Simulation summary

crystal & case & method & remark & oxygen-17 isotropic hyperfine coupling (HFC) [MHz] & smallest-magnitude ¹⁷O A-tensor principal component [MHz] & principal ¹⁷O hyperfine coupling constant of intermediate magnitude [MHz] & principal ¹⁷O hyperfine coupling constant of largest magnitude [MHz] \\
\hline
amorphous InGaZnO4 of low density (4.75 g/cm³) & O atom (neighbours Zn at 1.92 Å (which has 4 O), Zn at 1.95 Å (4 O), In at 2.04 Å (2 O); 3.54 Å from the defect) at an O vacancy holding one H (charge 0; as H on metal; the missing O was bonded to 2 In and 1 Ga; nearest metals Ga at 1.8 Å, In at 2.0 Å, In at 3.0 Å, Zn at 3.1 Å and In at 3.8 Å) & LAK on r2SCAN geometries & not checked against measurements; a learned potential made the glass; this form is never the stable one in HSE06 & -64.0 & -42.0 & -42.0 & -109 \\